Calculated properties

Crystal & System & Method & Mean length of its W-W bonds to the surface before the kick [Å] & ⟨d(Cl-W)⟩ to the surface before the kick [Å] & pre-kick W-Cl bond length in the group [Å] & pre-recoil total Bader charge of the fragment [e] & Bader partial charge on the recoil tungsten atom before it is kicked [e] & avg. Bader charge (bonded W neighbors, pre-kick) [e] \\
\hline
initially clean W(110) with 1.2 Cl atoms added per nm² & recoil ejection of WCl from the surface, kick along the outward normal to the group WCl as a whole with ligands that it shared with its neighbours, which has 10 W-W and 2 Cl-W bonds to the surface and whose W lies 1.91 Å below the highest atom, 0.85 nm² cell at 0 K & r2SCAN & 2.90 & 2.54 & 2.60 & -0.51 & 0.09 & 0.03 \\